Formula & Symmetry & System & Theory & Remark & Result \\
\hline
Si(100)-(2×1), with one H on each dimer atom & - & F atom (in F4S, which has no bond to the surface; bonded to S; F-S 1.68 Å; one of 2 alike) of reacted SF6 (split into F4S (with no bond to the surface) and 2 × F (on Si)), coverage 0.85 per nm² & PBEsol ΔSCF on r²SCAN+rVV10 geometries & not checked against measurements; other products may be lower; less sure, as electrons probably drifted into a level that the hole pulls down & F 1s binding energy shift relative to F bonded to S in gas-phase SF$_{6}$ -4.32 eV \\
4H-silicon carbide & - & F$_\text{C}$-P$_\text{C}$ complex, 4H polytype, charge 0, on the C site with 4 Si at 1.89 Å, atom: F with 1 Si at 1.60 Å, part of the defect & PBEsol ΔSCF on r²SCAN geometries & such values missed their lab check, which had only other elements & F 1s XPS chemical shift vs. F on the C site (q = +1) -1.33 eV \\
bare (100) face of TiN & - & F atom (in C4F6; bonded to C; F-C 1.30 Å; one of 2 alike) of reacted octafluorocyclobutane (split into C4F6 (on Ti) and 2 × F (on Ti)), surface coverage 0.86 nm⁻² & r²SCAN ΔSCF on r²SCAN+rVV10 geometries & not checked against measurements; other products may be lower; a charge-transfer final state, so the main line may lie higher & F 1s XPS chemical shift referenced to F bonded to C in the free C$_{4}$F$_{8}$ molecule after addition of the adsorbate-free surface's work function -2.71 eV; F 1s core-level shift minus its initial-state part, both relative to F bonded to C in gas-phase C$_{4}$F$_{8}$ and with the adsorbate-free surface work function added -2.12 eV \\
bare W(110) & - & F atom (bonded to Mo, and to 2 W of the surface) of intact adsorbed MoF6, coverage 0.88 per nm² & r²SCAN ΔSCF on r²SCAN+rVV10 geometries & not checked against measurements; partly dissociated, with a bond stretched by over 18%; at best metastable, as a reacted form is lower & F 1s XPS chemical shift referenced to F bonded to Mo in the free MoF$_{6}$ molecule after addition of the adsorbate-free surface's work function -3.42 eV; initial-state part of BE(F 1s) + Φ(adsorbate-free surface) − BE(1s of Mo-bonded F in MoF$_{6}$ gas) -0.54 eV; F 1s core-level shift minus its initial-state part, both relative to F bonded to Mo in gas-phase MoF$_{6}$ and with the adsorbate-free surface work function added -2.88 eV \\
amorphous SiO2 with 4.1 OH per nm² & - & F atom (bonded to Si of the surface) of reacted F2 (split into F (on Si) and FHO (with OH from the slab, with no bond to the surface)), coverage 0.69 per nm² & PBEsol ΔSCF on r²SCAN+rVV10 geometries & not checked against measurements; one small patch, and a learned potential made the glass; the surface is metastable, as it has a lower form; other products may be lower & F 1s binding energy shift relative to F bonded to F in gas-phase F$_{2}$ -4.46 eV \\
wurtzite gallium(III) nitride & - & O$_\text{N}$-F$_\text{i}$ complex, charge 0, atom: F with 5 Ga at 1.89 to 2.42 Å, 1 O at 2.22 Å and 4 N at 2.38 to 2.45 Å, part of the defect & r²SCAN ΔSCF & such values missed their lab check, which had only other elements & F 1s XPS chemical shift vs. F on the N site (q = +2) -2.86 eV; initial-state F 1s binding-energy shift with respect to the F_N defect with charge +2 -3.31 eV; final-state contribution to the F 1s core-level shift relative to F on the N site in charge state +2 0.45 eV \\
bare (110) face of RuAl & - & F atom (bonded to Al and Ru of the surface) of reacted SF4 (split into FS (on Ru), F (on Al) and 2 × F (on Al and Ru)), surface coverage 1.00 nm⁻² & r²SCAN ΔSCF on r²SCAN+rVV10 geometries & not checked against measurements; other products may be lower & F 1s binding energy shift relative to the average over inequivalent F atoms bonded to S in gas-phase SF$_{4}$, with the adsorbate-free surface's work function added -5.03 eV; initial-state part of the F 1s shift (relative to F bonded to S in gaseous SF4, the mean over its unlike such atoms, after adding the adsorbate-free surface's work function) -1.58 eV; final-state (screening) part of the F 1s shift (relative to F bonded to S in gaseous SF4, the mean over its unlike such atoms, after adding the adsorbate-free surface's work function) -3.45 eV \\
bare Mo(110) & - & F atom (bonded to Mo, and to Mo of the surface; F-Mo 1.96 Å, F-surface Mo 2.23 Å; one of 2 alike) of intact adsorbed MoF6, coverage 0.89 per nm² & r²SCAN ΔSCF on r²SCAN+rVV10 geometries & not checked against measurements; at best metastable, as a reacted form is lower & F 1s XPS chemical shift referenced to F bonded to Mo in the free MoF$_{6}$ molecule after addition of the adsorbate-free surface's work function -3.55 eV; initial-state part of BE(F 1s) + Φ(adsorbate-free surface) − BE(1s of Mo-bonded F in MoF$_{6}$ gas) -0.94 eV; F 1s core-level shift minus its initial-state part, both relative to F bonded to Mo in gas-phase MoF$_{6}$ and with the adsorbate-free surface work function added -2.61 eV \\
HZO & Pc & F$_\text{O}$-V$_\text{Zr}$ complex, polar orthorhombic phase, Hf and Zr in alternate (001) planes, charge -1, on the O site with 2 Hf at 2.04 to 2.13 Å and 1 Zr at 2.17 Å, atom: F with 2 Hf at 2.06 to 2.13 Å and 3 O at 2.61 to 2.66 Å, part of the defect & PBEsol ΔSCF on r²SCAN geometries & such values missed their lab check, which had only other elements & F 1s XPS chemical shift vs. F on the O site (q = +1) -0.99 eV \\
Si-terminated bare CoSi$_{2}$(111) surface (outermost trilayer Si-Co-Si) & - & F atom (bonded to Si of the surface) of reacted SiF4 (split into F3Si (on Co) and F (on Si)), surface coverage 0.91 nm⁻² & PBEsol ΔSCF on r²SCAN+rVV10 geometries & not checked against measurements; other products may be lower & F 1s XPS chemical shift referenced to F bonded to Si in the free SiF$_{4}$ molecule after addition of the adsorbate-free surface's work function -4.85 eV \\
hydroxylated monoclinic HfO2(-111), with 2.3 terminal OH and 2.3 bridging OH per nm² & - & F atom (in F4HMoO; bonded to Mo; one of 2 alike) of the adsorbed product of the step O-MoF5* + H2O → O-MoF4(OH)* + HF (earlier: MoF6 binds at O-H and loses F as HF), coverage 0.76 per nm² & HSE06 ΔSCF on r²SCAN+rVV10 geometries & not checked against measurements; the product may have lower forms & F 1s binding energy shift relative to F bonded to Mo in gas-phase MoF$_{6}$ -2.73 eV \\
α-Al2O3 & R-3c & F on O's site next to F on O's site, charge -2, atom: F with 3 Al at 1.78 to 2.16 Å, 1 F at 2.13 Å and 1 O at 2.27 Å, part of the defect & r²SCAN ΔSCF & such values missed their lab check, which had only other elements & F 1s XPS chemical shift vs. F on the O site (q = +1) -3.51 eV; initial-state F 1s binding-energy shift with respect to the F_O defect with charge +1 -3.32 eV; final-state contribution to the F 1s core-level shift relative to F on the O site in charge state +1 -0.19 eV \\
amorphous Si2N2O with 1.7 NH2, 3.4 OH and 3.4 NH per nm² & - & F atom (in C5HF6O2, which has no bond to the surface; bonded to C; one of 6 alike) of reacted hexafluoroacetylacetone (enol) (split into C5HF6O2 (with no bond to the surface) and H (on N)), surface coverage 0.85 nm⁻² & r²SCAN ΔSCF on r²SCAN+rVV10 geometries & not checked against measurements; one small patch, and a learned potential made the glass; the surface is metastable, as it has a lower form; other products may be lower & F 1s core-level shift vs. C-bonded F lying 1.34 Å from its non-hydrogen neighbour in gaseous Hhfac -2.12 eV; initial-state part of the F 1s shift (relative to F bonded to C in gaseous Hhfac, 1.34 Å from its heavy neighbour) -1.37 eV; final-state (screening) part of the F 1s shift (relative to F bonded to C in gaseous Hhfac, 1.34 Å from its heavy neighbour) -0.75 eV \\
amorphous Si$_{3}$N$_{4}$ surface with 4.3 NH$_{2}$ and 4.3 NH groups per nm² & - & F atom (bonded to Si of the surface) of reacted MoF6 (split into F5Mo (on N) and F (on Si)), surface coverage 0.86 nm⁻² & r²SCAN ΔSCF on r²SCAN+rVV10 geometries & not checked against measurements; one small patch, and a learned potential made the glass; the surface is metastable, as it has a lower form; other products may be lower & F 1s binding energy shift relative to F bonded to Mo in gas-phase MoF$_{6}$ -2.90 eV; F 1s BE shift, initial-state part (reference: F bonded to Mo in gas-phase MoF$_{6}$) -2.70 eV; final-state term of ΔBE(F 1s) vs. gas-phase MoF$_{6}$ (reference F bonded to Mo) -0.20 eV \\
bare C54-TiSi2(001) & - & F atom (bonded to W, and to Ti of the surface; F-W 2.12 Å, F-surface Ti 2.05 Å; one of 2 alike) of intact adsorbed WF6, coverage 0.64 per nm² & PBEsol ΔSCF on r²SCAN+rVV10 geometries & not checked against measurements; the thin slab distorts; the surface is metastable, as it has a lower form; at best metastable, as a reacted form is lower & F 1s XPS chemical shift referenced to F bonded to W in the free WF$_{6}$ molecule after addition of the adsorbate-free surface's work function -5.35 eV \\
clean Cu(111) & - & F atom (bonded to 2 Cu of the surface; one of 3 alike) of reacted SF6 (split into F3S (with no bond to the surface) and 3 × F (on Cu)), surface coverage 1.14 nm⁻² & PBEsol ΔSCF on r²SCAN+rVV10 geometries & not checked against measurements; other products may be lower & F 1s XPS chemical shift referenced to F bonded to S in the free SF$_{6}$ molecule after addition of the adsorbate-free surface's work function -6.62 eV \\